First-principles data

AM05 run on trigonal Ba1 Ga1 H1 Sn1 (space group P3m1), substitutional Bi on the Sn site (Bi_Sn), 1 in every 9 substituted (remark: doubtful: it includes the strain energy of another functional's geometry) finished: substitution energy = 0.15 eV